Computed values

BN (space group F-43m), Co migration by the interstitial mechanism, path: the lowest for long-range travel, charge +1
functional: DFT (r2SCAN)
remark: not checked against measurements
diffusion energy barrier: 1.48 eV

amorphous Ga-Zn oxide (Ga:Zn = 1:5), Zn atom (bonded to 4 O at 1.96 to 2.12 Å) (the lower in coupling of 2 such), defect-free, quenched sample 4
functional: HSE06 on r2SCAN geometries
remark: such values missed their lab check; a learned potential made the glass
electric quadrupole interaction constant C_Q(⁶⁷Zn): 22.3 MHz

gaseous cyclo[C(CO)CHCHCHCH], at 10 Pa with 100 Pa N<sub>2</sub> as the bath gas
functional: unimolecular rate theory on PBE0-D3(BJ)
remark: the same calculation in ωB97M-V missed its lab check on main-group rates; faster routes may be missing; the fastest channel needs a change of spin, so may be far slower
log10 of an upper bound on the total one-step unimolecular decomposition rate in s⁻¹ at 100 °C: -27.0
log10 of an upper bound on the total one-step unimolecular decomposition rate in s⁻¹ at 200 °C: -17.4
log10 of an upper bound on the total one-step unimolecular decomposition rate in s⁻¹ at 300 °C: -11.1
log10 of an upper bound on the total one-step unimolecular decomposition rate in s⁻¹ at 400 °C: -6.7
temperature giving an upper bound of 0.01 s⁻¹ on the total first-order rate constant for one-step unimolecular decomposition: 560 °C

a-In-Ga-O (cation ratio In:Ga = 1:1), Ga atom (bonded to 4 O; 3.19 Å from the defect) at interstitial H (charge -1; as a hydroxyl; nearest metals Ga at 2.6 Å, In at 2.6 Å, In at 2.6 Å, Ga at 3.1 Å and In at 3.2 Å)
functional: HSE06 on r2SCAN geometries
remark: such values missed their lab check; a learned potential made the glass; it may ionize in a larger cell; metals trap two of the electrons, and in HSE06 such forms are almost never as stable as charge +1; includes a lasting rearrangement of the glass
nuclear quadrupole coupling constant C_Q of ⁷¹Ga: -21.7 MHz

interface-adjacent O vacancy for o-Hf<sub>0.5</sub>Zr<sub>0.5</sub>O<sub>2</sub>(100) on a-Al<sub>2</sub>O<sub>3</sub>, site 5.9 Å inside orthorhombic Hf<sub>0.5</sub>Zr<sub>0.5</sub>O<sub>2</sub>, counted from interface 1, coordinated to 1 Hf and 2 Zr
functional: HISS
remark: one site in one model; the same calculation in HSE06 missed its lab check
effective U for charge state 0: 1.05 eV
effective U for charge state -1: -0.06 eV

alpha-quartz silica, chromium substitutional on silicon
functional: DD-RSH-CAM
shortest Cr–O bond length, q = -4: 2.01 angstrom
Cr off-site displacement, q = -4: 0.75 angstrom

the gas-phase abstraction Pt(CH3)3Cp + O → Pt(CH2)(CH3)2Cp + OH
functional: ωB97M-V//ωB97X-D3(BJ)
remark: this method missed its lab check on activation energies
Δ‡H at 298 K (triplet PES, referenced to separated reactants): -1.3 kJ/mol

single Mo adatom at a triangular-microfacet step edge (B step) on the (0001) face of Mg
functional: RPBE
remark: the adatom is metastable, as it's lower once it enters or rearranges the surface; functionals disagree on its spin
step-foot site energy referenced to the terrace: -0.824 eV

Nb substituted at the Cu position in non-crystalline Cu<sub>50</sub>Zr<sub>50</sub>, averaged over the different sites
functional: RPBE on r2SCAN geometries
remark: not checked against measurements; a learned potential made the glass
energy of substitution with Nb and Cu chemical potentials taken from the bulk elements: 1.02 eV

an N dangling bond (backed by two Al and one Ga) with Se in place of the N near the interface of Si3N4 on the polar faces of Al0.25Ga0.75N, 1.0 Å into the Al0.25Ga0.75N from interface 2, the N face, (000-1), of Al0.25Ga0.75N against Si3N4
functional: hybrid DFT (HSE06)
remark: one site in one model; its depth differs with its charge; this method missed its lab check
isotropic 14N hyperfine parameter at the most spin-polarized atom in charge state +1: 45.4 MHz

wurtzite AlN co-doped with Be (12.5% of cation sites) and Sn (12.5% of cation sites), fully relaxed, one Al<sub>36</sub>Be<sub>6</sub>Sn<sub>6</sub>N<sub>48</sub> SQS, uniform switching through the layered hexagonal (P6_3/mmc) structure
functional: DFT-LDA
remark: the same calculation in r2SCAN+rVV10 missed its lab check; real films switch at far lower fields
intrinsic coercive field from the maximum slope of the switching path, forward: 25.5 MV/cm
intrinsic coercive field from the maximum slope of the switching path, backward: 25.5 MV/cm

Mo-on-Al substitutional defect near the amorphous Al<sub>2</sub>O<sub>3</sub>/amorphous InGa<sub>3</sub>Zn<sub>2</sub>O<sub>8</sub> heterointerface, 5-coordinated site (all O) in amorphous InGa<sub>3</sub>Zn<sub>2</sub>O<sub>8</sub>, 0.0 Å away from interface 1
functional: TASK
remark: one site in one model; shallow levels aren't counted
stable charge state at the VBM of amorphous InGa<sub>3</sub>Zn<sub>2</sub>O<sub>8</sub>: 3 e
stable charge q with the Fermi energy at the amorphous InGa<sub>3</sub>Zn<sub>2</sub>O<sub>8</sub> conduction-band edge: 1 e

a single Ag adatom at a close-packed step of Al(100)
functional: transition-state theory on RPBE with r2SCAN+rVV10's prefactor
remark: the same calculation in r2SCAN+rVV10 missed its lab check on barriers
k<sub>terrace</sub> per path for hopping (T = 25 °C): 43000 s⁻¹
k<sub>terrace</sub> per path for hopping (T = 100 °C): 1.6e+06 s⁻¹
k<sub>terrace</sub> per path for hopping (T = 250 °C): 1e+08 s⁻¹
k<sub>terrace</sub> per path for hopping (T = 400 °C): 9.9e+08 s⁻¹

monoclinic HfO2 (space group P21/c), Zr on Hf's site next to interstitial N, charge +2, spin 1/2, about C1 symmetry, nucleus: N with 2 O at 1.35 to 1.36 Å, 1 Zr at 2.40 Å and 3 Hf at 2.59 to 2.93 Å, part of the defect and with the most spin
functional: PBEsol on HSE06 geometries
¹⁴N isotropic hyperfine coupling constant: 26.4 MHz
axial part b of the ¹⁴N hyperfine interaction (A∥ = a<sub>iso</sub> + 2b): 37.6 MHz
C<sub>Q</sub>(¹⁴N): 5.04 MHz
N↑ − N↓ in the atom's Voronoi cell: 0.607 electrons

conversion of Ga(OH)<sub>2</sub>(OGaCl<sub>2</sub>(H<sub>2</sub>O))(H<sub>2</sub>O) into GaCl<sub>3</sub>(H<sub>2</sub>O) and Ga(OH)<sub>3</sub>(H<sub>2</sub>O) by reaction with HCl in water, purely implicit solvation in pure water, undissociated molecules at 1 M
functional: DLPNO-CCSD(T)/CBS//B3LYP-D4 plus ωB97M-V/SMD solvation
remark: checked against only a few measurements
reaction free energy at 25 °C: -20.5 kJ/mol

otherwise clean Si(111)-2×2 with adatoms, reaction Br* + H* → HBr(g) (recombinative desorption) at an adatom and the nearest rest atom (Ge-Br and Ge-H), 1.54 nm² cell
functional: r2SCAN+rVV10
remark: its k-points omit Γ, so the gap may be too wide
vacuum-referenced highest occupied level of the unreacted slab: -5.38 eV
E<sub>LUMO</sub> of the slab vs. vacuum (before the step): -4.66 eV
vacuum-referenced highest occupied level of the reacted slab once any volatile product has desorbed: -5.08 eV
vacuum-aligned lowest empty level of the slab after reaction and purge of any gaseous product: -4.36 eV

single adsorbed cobalt atom on (0001)-oriented titanium strained 1.5% in biaxial tension
functional: r2SCAN+rVV10
remark: not checked against measurements; the adatom is metastable, as it's lower once it enters or rearranges the surface; functionals disagree on its spin
lowest hopping diffusion barrier: 0.124 eV

bare (0001) surface of α-Al<sub>2</sub>O<sub>3</sub>, band of the antisymmetric N-C stretch of CH3 bonded to N (one mode per cell) at the reacting site after the step SiMe3(NMe2) → SiMe3* + NMe2*, lateral cell size 1.4 nm²
functional: DFT (PBEsol)
remark: other bonds also changed, which the equation doesn't show; the product may have lower forms
average length of the stretching bonds: 1.441 angstrom

NbSi2 (space group P6222), Fe migration by the vacancy mechanism, on Nb's site, paired with a vacancy of Nb
functional: PBEsol on r2SCAN geometries
transition-state iron magnetic moment: 0 μB

O vacancy near the interface of a Hf<sub>0.5</sub>Zr<sub>0.5</sub>O<sub>2</sub> and SiO<sub>2</sub> bilayer on Si(001), Hf<sub>0.5</sub>Zr<sub>0.5</sub>O<sub>2</sub> outermost, 2.7 Å into the amorphous Hf0.5Zr0.5O2 from interface 2, the first interface of SiO2 with Hf0.5Zr0.5O2, at a site bonded to 1 Hf + 2 Zr
functional: hybrid DFT (HSE06)
remark: one site in one model; includes a wider rearrangement of the stack; not converged with the cell's size; a lower structure may be missing; this method missed its lab check
trap energy E<sub>T</sub> − E<sub>V</sub> for the +2/0 transition, referenced to the Si valence band: 0.96 eV
(+2/0) charge transition level below the CBM of Si: 0.16 eV
E<sub>t</sub> − E<sub>v</sub> (+2/0), a-SiO<sub>2</sub>: 4.44 eV
E<sub>c</sub> − E(+2/0), amorphous SiO<sub>2</sub>: 3.03 eV
E<sub>t</sub> − E<sub>v</sub> (+2/0), a-Hf<sub>0.5</sub>Zr<sub>0.5</sub>O<sub>2</sub>: 4.11 eV
E<sub>c</sub> − E(+2/0), amorphous Hf<sub>0.5</sub>Zr<sub>0.5</sub>O<sub>2</sub>: 1.20 eV

a-InGaZnO (In:Ga:Zn = 3:2:1), O atom (bonded to 3 In; 2.77 Å from the defect) at an O vacancy (charge +2; the missing O was bonded to 2 In, 1 Ga and 1 Zn; nearest metals In at 2.5 Å, Zn at 2.5 Å, In at 2.6 Å, Ga at 3.1 Å and Ga at 3.1 Å)
functional: DFT (r2SCAN)
remark: such values missed their lab check; a learned potential made the glass
electric quadrupole coupling constant C_Q of the O-17 nucleus: 5.31 MHz
EFG tensor asymmetry: 0.43

aqueous cleavage of the Si-Si bond of SiF-Si across the dimer of a nine-atom cage cut from Si(100) and capped with H (a cluster model of silicon) by water, associative route in pure H₂O, 3 explicit waters in addition to the reactants
functional: ωB97M-V/SMD//B3LYP-D4
remark: this method missed its lab check; the change with temperature is unreliable
free energy of activation ΔG<sub>act</sub> (80 °C, max. rise from reactants or any prior minimum): 86.4 kJ/mol
per-bond log10 TST rate (rate in s⁻¹) in water alone at T = 80 °C: 0.1
free energy of activation ΔG<sub>act</sub> (160 °C, max. rise from reactants or any prior minimum): 100.8 kJ/mol
per-bond log10 TST rate (rate in s⁻¹) in water alone at T = 160 °C: 0.8

a-InGaZnO (In:Ga:Zn = 2:1:3), Zn atom (bonded to 4 O; to 5 O without the defect; 2.16 Å from the defect) at an O vacancy (charge 0; the missing O was bonded to 1 In and 3 Zn; nearest metals In at 1.4 Å, Zn at 1.9 Å, Zn at 2.0 Å, Zn at 2.2 Å and Zn at 3.2 Å)
functional: HSE06 on r2SCAN geometries
remark: such values missed their lab check; a learned potential made the glass
electric quadrupole interaction constant C_Q(⁶⁷Zn): -24.6 MHz

Ruddlesden-Popper Sr5Ti4O13 with 2 Zr for Ti in 2 formula units, lowest arrangement found, stress-free, space group Cc, the ideal Ruddlesden-Popper cell's axes a ≤ b
functional: r2SCAN+rVV10
remark: this method missed its lab check; the cell is polar, so this may be a frozen ferroelectric's response
a-axis soft-mode frequency: 63 1/cm
ω<sub>soft</sub> (E ∥ b): 63 1/cm
soft-mode frequency along the c axis: 182 1/cm
soft-mode dielectric strength normalised to the sum over all polar phonons (E ∥ a): 0.10
relative contribution of the soft mode to the lattice dielectric constant along b: 0.10
proportion of the ionic dielectric response along c arising from the soft phonon: 0.12

Al(Me-amd)(CH3)2 adsorbed on Al/Cu-terminated θ-CuAl2(101), Me-amd: N,N'-dimethylacetamidinate
functional: detailed balance with unit sticking on r2SCAN+rVV10//rev-vdW-DF2
remark: the same calculation in rev-vdW-DF2 missed its lab check on binding energies
log10(k<sub>des</sub>/s⁻¹) at 200 °C: 3.2
log10(k<sub>des</sub>/s⁻¹) at 300 °C: 6.0
log10(k<sub>des</sub>/s⁻¹) at 400 °C: 7.9

V_O defect in the interface region of HfO<sub>2</sub> on GaAs(110), d = 4.2 Å from interface 1 (upper GaAs(110)/a-HfO<sub>2</sub> interface) into amorphous HfO<sub>2</sub>, coordinated by 4 Hf
functional: hybrid DFT (HSE06)
remark: one site in one model
net magnetic moment (spin only) in charge state +1: 1 μB
nearest Hf–Hf spacing across the vacancy for q = +1: 3.43 angstrom
largest Hirshfeld-projected spin on any one atom, an Hf atom, charge state +1: 0.35 μB

a-In-Ga-O (cation ratio In:Ga = 1:5), Ga atom (bonded to 4 O; 2.84 Å from the defect) at an O vacancy with two H 4.2 and 7.2 Å away (charge +2; as one H on metal and a hydroxyl; the missing O was bonded to 3 Ga; the metals nearest to the vacant site are Ga at 1.9 Å, Ga at 2.2 Å, Ga at 2.3 Å, Ga at 3.0 Å and Ga at 3.0 Å)
functional: DFT (r2SCAN)
remark: not checked against measurements; a learned potential made the glass; without the cell's charged background, about 0.2 eV higher per unit of positive charge; with the core hole its sign may differ
Ga 1s binding energy shift in the initial-state approximation, relative to the Ga mean in the pristine film: -0.11 eV
ΔE<sub>B</sub>(Ga 1s, initial state) with respect to the same site in the defect-free cell: -0.18 eV

hydroxylated m-ZrO<sub>2</sub>(-111) at a bridging OH coverage of 4.5 nm⁻², F atom (bonded to C; one of 2 alike) of intact adsorbed CHF3, surface coverage 0.75 nm⁻²
functional: PBEsol ΔSCF on r2SCAN+rVV10 geometries
remark: not checked against measurements
chemical shift ΔE<sub>b</sub> of the fluorine 1s binding energy relative to fluorine bonded to carbon in CHF<sub>3</sub> vapour: -0.94 eV

Au (space group Fm-3m), Be migration by the vacancy mechanism, on Au's site, paired with a vacancy of Au
functional: DFT (r2SCAN)
Q<sub>Bader</sub>(Be), lowest-energy state: 1.63 e
magnetic moment of Be in the lowest-energy state: 0 μB
defect-induced volume change upon relaxation, lowest-energy state: -9.9 Å3
shortest Be-Au distance in the lowest-energy state: 2.32 angstrom

reaction Al(CH3CH(CH2)CH3)3Cl* → Al(CH3CH(CH2)CH3)2Cl* + CH3CH(CH2)CH3* on Al/Cu-terminated η2-CuAl(001) (axes b < c < a)
functional: harmonic transition-state theory on r2SCAN+rVV10//rev-vdW-DF2
remark: the same calculation in rev-vdW-DF2 missed its lab check on barriers
log10 k<sub>f</sub>(200 °C) in s⁻¹: 4.2
log10 k<sub>f</sub>(300 °C) in s⁻¹: 5.8
log10 k<sub>f</sub>(400 °C) in s⁻¹: 6.9
log10 of the site-normalized backward rate constant in s⁻¹ at unit coverages, 300 °C: -1.5

H in place of one Ni atom 4.3 Å below the Al-terminated NiAl(100) surface, H sits at the side of the vacancy, whose formation is included
functional: r2SCAN+rVV10 on rescaled rev-vdW-DF2 geometries
remark: the same calculation in rev-vdW-DF2 missed its lab check on pure metals; the clean slab may be magnetic; run without spin, though it may be magnetic
substitution energy of H for Ni, H from gaseous ½ H<sub>2</sub>, Ni returned to ferromagnetic solid Ni: 1.62 eV

amorphous Ta2O5 with 4.7 OH per nm², C atom (in C4H13N2OTi; bonded to 3 H and N; C-N 1.44 Å; one of 2 alike) of the adsorbed product of the step O-Ti(NMe2)3* + H2O → O-Ti(NMe2)2(OH)* + HNMe2 (earlier: Ti(NMe2)4 binds at O-H and loses NMe2 as HNMe2), coverage 0.79 per nm²
functional: HSE06 ΔSCF on r2SCAN+rVV10 geometries
remark: not checked against measurements; one small patch, and a learned potential made the glass; the surface is metastable, as it has a lower form; the product may have lower forms
core-level C 1s binding-energy shift relative to C bonded to 3 H and N in gaseous Ti(NMe2)4, a mean over 8 such atoms: -0.24 eV